Calculated properties

At the PBEsol level, the band of the Ge-H stretch of GeH bonded to Ge and two Si (one mode per cell) at the reacting site before the step Br* + H* → HBr(g) (at the two atoms of one dimer (Ge-Br and Ge-H)) on Si(001)-(2×1) slab with the remaining surface sites passivated by hydrogen (2.4 nm² cell) (remark: not checked against measurements) shows an IR band intensity per simulation cell (electric field along the surface normal) of 15 km/mol.

At the rev-vdW-DF2 level, C2H2* on Al-terminated D0₂₃ (tI16) ZrAl3(110) shows a nearest surface Al distance from adsorbate C of 2.06 Å, a nearest surface Zr distance from adsorbate C of 2.41 Å, a d(C–H) in the adsorbate of 1.10 Å and a r(C–C) within the adsorbate of 1.50 Å.

At the rev-vdW-DF2 level, OH adsorbed on the Rh (100) facet shows a nearest surface Rh distance from adsorbate O of 2.08 Å and a d(O–H) in the adsorbate of 0.98 Å.

At the r²SCAN level, an In atom (with a share of the trapped electrons; neighbours O at 2.13, 2.15, 2.25 and 2.25 Å; nearest metal In at 2.81 Å; 1.94 Å from the defect) at an O vacancy holding one H (charge -1; as H on metal; the missing O was bonded to 3 In and 1 Zn; nearest metals In at 1.9 Å, In at 2.1 Å, In at 2.6 Å, Zn at 2.7 Å and In at 2.9 Å) in a-InZnO (In:Zn = 2:1) (remark: a learned potential made the glass; it may ionize in a larger cell; metals trap two of the electrons, and in HSE06 such forms are almost never as stable as charge +1) shows an additional s electron count in the atom's sphere compared with its defect-free value of 0.10.

At the CCSD(T)//ωB97X-D3(BJ) level, the gas-phase dissociative electron attachment e⁻ + AlBr3(PMe3) → AlBr2(PMe3)⁻ + Br (remark: not checked against measurements) shows a thermochemical reaction threshold ΔE(0 K) of 2.95 eV.

At the r2SCAN+rVV10//rev-vdW-DF2 level, the formation of Al(CH3)2* and Cl* from Al(CH3)2Cl* on the Al/Rh-terminated RhAl(110) slab at an initial coverage of 15.8 Rh* per nm² (1.01 nm² cell) (remark: the same calculation in rev-vdW-DF2 missed its lab check on clean surfaces' barriers) shows an E_a,app (from the gas-phase reactant) of -2.58 eV and a transition-state energy relative to that on the clean surface, both referenced to the gas phase of -0.75 eV.

At the HSE06 level, As on Si's site next to C on O's site in α-quartz SiO2 (space group P3221) (net spin 1 μB at charge 0 and 0 μB at charge -1) (remark: it has rearranged away from the named sites; such values missed their lab check) shows a spectral width of the emission at T = 0 K (e⁻ capture, initial q = 0) of 0.63 eV and a full width at half maximum of the emission band at 0 K for hole capture at charge -1 of 0.63 eV.

According to r2SCAN+rVV10, a C atom (bonded to H, 2 C and Mg; one of 3 alike) of intact adsorbed MgCp2 on hydroxylated α-Al2O3(0001) surface with 15.3 bridging OH groups per nm² (coverage 0.73 per nm²) (remark: partly dissociated, with a bond stretched by over 18%) has a C–H bond length of 1.08 Å, a minimum bond distance r_min(C–C) of 1.41 Å, a largest bond length d(C–C) of 1.44 Å, a C–Mg bond length of 2.36 Å and a perpendicular height above the outermost heavy atom of the adsorbate-free substrate of 2.9 Å.